Calculated properties

The (10-11) surface of CaAs2O6 (P-31m) was studied in r2SCAN+rVV10, where its surface energy equals 1.03 J/m2.
Within r²SCAN, AgAu3Si4P4 (P6_3mc) is found to have a volume of 20.4 Å³/atom.
LiAg3 (Pm-3m) (spin-orbit: if heavy) was studied in r²SCAN, where its phonon-limited resistivity at 300 K along the best direction in r2SCAN, with any correction for spin-orbit coupling equals 3.24 μΩ cm, its ratio of the highest to the lowest resistivity by direction in r2SCAN, with any correction for spin-orbit coupling equals 1.00, its phonon-limited resistivity at 77 K by Ziman's formula in r2SCAN, with any correction for spin-orbit coupling equals 0.57 μΩ cm, its rise of the phonon-limited resistivity with temperature at 300 K in r2SCAN, with any correction for spin-orbit coupling equals 0.361 % per K, its Drude lifetime of the electrons at 300 K equals 21.1 fs and its plasma energy in r2SCAN equals 8.46 eV.
Within r2SCAN+rVV10, Na3BiSe3 (P2_13) is found to have a volume of 25.0 Å³/atom.